Simulation summary

compound & space group & case & method & remark & result \\
\hline
the reaction CH3CH2OH* → CH3CH2O* + H* on Mo(110) precovered with 2.9 (CH3)3CN per nm² & - & 1.75 nm² cell & RPBE//rev-vdW-DF2 & not checked against measurements & reaction energy (each species adsorbed separately) -1.09 eV \\
a free-standing (101) film of 6 cation layers cut from polar orthorhombic (Pmn21) HfO2 & - & indexed on a 3.4 × 5.1 × 3.8 Å cell, with 2 H2O taken up on each face per 26 Å² cell, faces named by its polarization as cut & r²SCAN+rVV10 & not checked against measurements; the film left that phase as it relaxed, and what it became depends on the search & change from the bulk in the spacing between cation layers 1 and 2 (counted from the polarization's positive face) -8.1 %; change from the bulk in the spacing between cation layers 2 and 3 (counted from the polarization's positive face) 6.4 %; change from the bulk in the spacing between cation layers 3 and 4 (counted from the polarization's positive face) -7.7 %; change from the bulk in the spacing between cation layers 4 and 5 (counted from the polarization's positive face) 6.4 %; change from the bulk in the spacing between cation layers 5 and 6 (counted from the polarization's positive face) -8.8 % \\
amorphous multicomponent oxide with In, Ga and Zn cations in a mole ratio of 1:4:1 & - & O atom (bonded to 3 Ga at 1.81 to 1.95 Å), defect-free quenched configuration #8 & LAK on r²SCAN geometries & such values missed their lab check; a learned potential made the glass & quadrupole coupling C_Q of ¹⁷O 4.53 MHz \\
wurtzite gallium nitride & P6$_3$mc, No. 186 & complex of the nitrogen vacancy and zinc substituting for gallium, charge +1, spin 1/2, about Cs symmetry, nucleus: Ga with 4 N at 1.93 to 1.98 Å, 3.07 Å from the atom with the most spin, mean of 2 alike & r²SCAN on HSE06 geometries & this charge is never the stable one & quadrupole coupling eQVzz/h of ⁶⁹Ga 9.87 MHz; net spin on the atom (in its Voronoi cell) 0.004 electrons \\
cleavage of the Ge-Ge linkage in the Ge cluster model GeH(GeH$_3$)$_2$-GeH$_3$ by aqueous HF together with H$_3$O⁺ & - & +3 explicit H2O, [preassociated etchant] = 1 M, direct path, no adduct, not the lowest found & LC-ωPBE-D3(BJ)/SMD//B3LYP-D4 & this method missed its lab check; a structure keeps a stray imaginary mode; ωB97M-V's barriers for Ge and SiGe are far above those from measured etch rates & Gibbs energy barrier at 25 °C (largest rise from the reactants or any minimum reached first) 190.2 kJ/mol \\
HCHO* → CH$_2$* + O* step on the (101) face of Al/Cu-terminated θ-CuAl$_2$ & - & - & r²SCAN+rVV10//rev-vdW-DF2 & not checked against measurements & reaction energy (each species adsorbed separately) -1.46 eV \\
zinc-blende gallium arsenide & F$\bar{4}$3m, No. 216 & complex of the gallium vacancy and tellurium substituting for arsenic, charge 0, spin 1, about C3v symmetry, nucleus: As with 3 Ga at 2.44 to 2.46 Å, with the most spin, mean of 3 alike & r²SCAN on HSE06 geometries & the ground state is unsure; probably depends on the cell's size & net spin on the atom (in its Voronoi cell) 0.316 electrons \\
Zn-site-doped ZnTe (F-43m) with 5.6×10²⁰ Na atoms per cm³ (3.12% of that sublattice) & - & ordered neutral dopants, r2SCAN+rVV10 lattice parameters of the pristine host, spin-orbit coupling neglected & TASK on r²SCAN geometries & not checked against measurements & shift of the valence band edge on doping (aligned at the host's cores) 0.061 eV; spectral weight kept by the valence band edge 95 %; share of the valence band edge on Na 0.1 %; shift of the conduction band edge on doping (aligned at the host's cores) 0.037 eV; spectral weight kept by the conduction band edge 89 %; share of the conduction band edge on Na 0.0 % \\
diamond cubic silicon & - & complex of copper at an interstitial site and a substitutional germanium impurity, charge 0, spin 1/2, about C2v symmetry, nucleus: Ge with 4 Si at 2.39 to 2.44 Å and 1 Cu at 2.79 Å, part of the defect, 2.79 Å from the atom with the most spin & HSE06 & probably depends on the cell's size; the isotropic part lacks core polarization & isotropic ⁷³Ge hyperfine coupling a -17.5 MHz; axial ⁷³Ge hyperfine coupling b (A∥ = a + 2b) -0.11 MHz \\
gaseous AuCl3 & - & name: gold trichloride & binary-encounter-Bethe (BEB) theory on G0W0 levels//ωB97X-D3(BJ) & not checked against measurements & electron-impact ionization rate coefficient (Maxwellian electrons, kT = 2 eV) 2.8e-16 m³/s; electron-impact ionization rate coefficient (Maxwellian electrons, kT = 3 eV) 2.8e-15 m³/s; electron-impact ionization rate coefficient (Maxwellian electrons, kT = 5 eV) 2e-14 m³/s; electron-impact ionization rate coefficient (Maxwellian electrons, kT = 10 eV) 1.1e-13 m³/s \\
α-cristobalite SiO$_2$(101) surface with 4.9 single silanol groups/nm² & - & reaction Ge-O-H* + AlMe3 → Ge-O-AlMe2* + CH4 (next cycle's ligand exchange; following O-H* + GeCl4 → O-GeCl3* + HCl and then O-GeCl3* + H2O → O-GeCl2(OH)* + HCl and then O-GeCl2(OH)* + H2O → O-GeCl(OH)2* + HCl and then O-GeCl(OH)2* + H2O → O-Ge(OH)3* + HCl; the grafted Ge is bonded to one O of the surface), lateral cell size 1.63 nm² & HSE06-D3(BJ)//r²SCAN+rVV10 with a CCSD(T) cluster correction & not checked against measurements & adsorption energy before reaction (negative if bound) -1.22 eV; reaction energy (from the separated reactants to the separated products) -2.08 eV; reaction energy (from the separated reactants to the adsorbed products, before desorption) -2.34 eV; desorption energy of the gaseous product 0.26 eV \\
amorphous Ga-Zn oxide (Ga:Zn = 5:1) & - & O atom (bonded to 3 Ga; 2.89 Å from the defect) at an O vacancy (charge 0; the missing O was bonded to 3 Ga; nearest metals Ga at 1.5 Å, Ga at 1.6 Å, Ga at 2.1 Å, Ga at 3.6 Å and Ga at 3.7 Å) & r2SCAN & not checked against measurements; a learned potential made the glass; with the core hole its sign may differ & initial-state O 1s binding-energy shift (relative to its element's mean in the defect-free film) -0.09 eV; initial-state O 1s binding-energy shift (relative to the same atom without the defect) -0.07 eV \\
gaseous In(OH)(Me-amd)2 & - & name: bis(N,N'-dimethylacetamidinato)(hydroxo)indium & binary-encounter-Bethe (BEB) theory on G0W0 levels//ωB97X-D3(BJ) & not checked against measurements & total electron-impact ionization cross section at 50 eV 36.2 Å²; total electron-impact ionization cross section at 70 eV 38.6 Å²; total electron-impact ionization cross section at 100 eV 37.9 Å²; total electron-impact ionization cross section at 200 eV 30.6 Å²; total electron-impact ionization cross section at 500 eV 18.3 Å²; total electron-impact ionization cross section at 1000 eV 11.2 Å² \\
melt-quenched amorphous InGaZnO$_4$ (quench rate 270 K/ps) & - & O atom (bonded to 1 In and 3 Zn; 2.70 Å from the defect) at two interstitial H from a split H2 (charge 0; as one H on metal and a hydroxyl; the metals nearest to either H are Zn at 1.7 Å, In at 2.1 Å, Zn at 2.5 Å, Zn at 2.5 Å and In at 2.7 Å) & r2SCAN & not checked against measurements; a learned potential made the glass; with the core hole its sign may differ & initial-state O 1s binding-energy shift (relative to its element's mean in the defect-free film) -0.03 eV; initial-state O 1s binding-energy shift (relative to the same atom without the defect) 0.02 eV \\
hydrogenated silicon-rich silicon nitride (SRN, a-SiN:H, H atomic fraction 13%) represented by Si$_{52}$N$_{56}$H$_{16}$ & - & reaction Si-N + HCl → Si-Cl + H-N of one molecule with one Si-N bond, one typical site, r(Si–N) = 1.75 Å, CN of attacked Si = 1 H + 3 N, CN of leaving N = 3 Si, θ(Si–N–Si) = 108°, 133° from the reacting bond & PBE0-D3(BJ) on r²SCAN+rVV10 geometries & barely checked against measurements; the glass is a bond-switching model; probably about 0.2 eV too low, to judge by coupled cluster on molecules; the highest of 2 saddles & transition-state energy (relative to the free gas and the empty glass) 1.76 eV; activation barrier (from the molecule's lowest state beside the bond) 0.77 eV \\
individual Sn adatom at the Ti(0001) B-step with triangular microfacets & - & - & transition-state theory on RPBE with PBEsol's prefactor & the same calculation in r2SCAN+rVV10 missed its lab check on barriers; the adatom is metastable, as it's lower once it enters or rearranges the surface & rate per path of hopping on the terrace (25 °C) 2.8e+10 s⁻¹; rate per path of hopping on the terrace (100 °C) 6.6e+10 s⁻¹ \\
Co (cobalt) & P6$_3$/mmc, No. 194 & unsupported 1.19-nm-thick nanosheet with (0001) faces, made, 6 atomic layers thick, top surface covered by an ordered chlorine overlayer at 9.6 atoms nm⁻² & PBEsol & this method missed its lab check on elements' work functions & work function (mean of the top and bottom faces) 4.86 eV \\
reaction HF* → F* + H* on Si-terminated PtSi(011) (axes b < a < c) precovered with 5.7 F per nm² & - & lateral cell area: 1.58 nm² & harmonic transition-state theory on r²SCAN+rVV10//rev-vdW-DF2 & the same calculation in rev-vdW-DF2 missed its lab check on clean surfaces' barriers; the surface itself rearranges; the layer rearranges into a lower form than its reference; an adsorbed state may be short-lived; counts from the reactant's rearranged layer; the top may be too high, as its layer is in a higher form than the reactant's & log10 of the backward rate constant in s⁻¹ (300 °C, per site at unit coverages) -2.0 \\
amorphous In-Ga-Zn oxide (In:Ga:Zn = 2:1:1) & - & O atom (bonded to 3 In and 1 Ga; to 2 In and 1 Ga without the defect; 2.16 Å from the defect) at an O vacancy (charge +2; the missing O was bonded to 1 In and 2 Ga; nearest metals Ga at 1.7 Å, Ga at 2.2 Å, In at 2.3 Å, Zn at 3.1 Å and In at 3.3 Å) & HSE06 on r²SCAN geometries & such values missed their lab check; a learned potential made the glass; includes a lasting rearrangement of the glass & quadrupole coupling C_Q of ¹⁷O -1.42 MHz \\
Al(CH$_3$)$_3$ adsorbed on an aluminum-terminated RuAl(100) slab precovered with 13.0 fluorine atoms per nm² & - & lateral cell area: 1.07 nm² & optB88-vdW//rev-vdW-DF2 & the same calculation in rev-vdW-DF2 missed its lab check on clean surfaces; the surface itself rearranges; the layer rearranges into a higher form than its reference, and a lower one may exist & adsorption energy (negative if bound) -1.28 eV \\
reaction Ir(EtCp)(CO)2* → Ir(cyclo[C(CHCH3)CHCHCHCH])(CO)2* + H* on Ir(111) precovered with 5.6 NH per nm² & - & lateral cell area: 1.61 nm² & harmonic transition-state theory on optB88-vdW//rev-vdW-DF2 & the same calculation in rev-vdW-DF2 missed its lab check on clean surfaces' barriers; the layer has a lower arrangement that the search missed; the layer rearranges into a higher form than its reference, and a lower one may exist; the search may have missed a lower arrangement of the layer; may be too fast, as any rise to the separated fragments isn't counted & log10 of the reaction probability per collision from the gas (300 °C, if the layer doesn't block it) 0.0 \\
atomic F adsorbed on Ru/Si-terminated CsCl-type RuSi(110) precovered with 14.4 F per nm² & - & lateral cell area: 0.97 nm² & rev-vdW-DF2 & the surface itself rearranges; the layer rearranges into a lower form than its reference; an adsorbed state may be short-lived; the layer has a lower arrangement that the search missed; the search may have missed a lower arrangement of the layer; may include a further rebuilding of the surface; the layer is metastable & net Bader charge on the adsorbate -0.82 e; work function change on adsorption 0.02 eV; highest harmonic wavenumber of the adsorbate 603 cm-1 \\
perovskite BaTiO3 with 1 Mg for Ti and 2 Nb for Ti in 8 formula units & - & lowest arrangement found, stress-free, space group Cm, pseudocubic axes a ≤ b ≤ c, single domain at 0 K and fixed strain & r²SCAN+rVV10 with PBEsol's Born charges and ε∞ & this method missed its lab check; the cell is polar, so this may be a frozen ferroelectric's response & permittivity between fields of ±1 MV/cm (along a) 98.4; polarization induced by 1 MV/cm (along a, in the stiffer sense) 6.17 μC/cm²; energy density stored at 1 MV/cm (along a, in the stiffer sense) 2.69 J/cm³; polarization induced by 1 MV/cm (along a, in the softer sense) 11.08 μC/cm²; energy density stored at 1 MV/cm (along a, in the softer sense) 4.88 J/cm³ \\
Ta$_2$N (ditantalum nitride) & P$\bar{3}$1m, No. 162 & sodium diffusion via vacancies, occupying the Ta lattice site, associated with a missing Ta atom & RPBE on r²SCAN geometries & the same calculation in r2SCAN missed its lab check & activation energy of diffusion at a fixed vacancy concentration 3.58 eV \\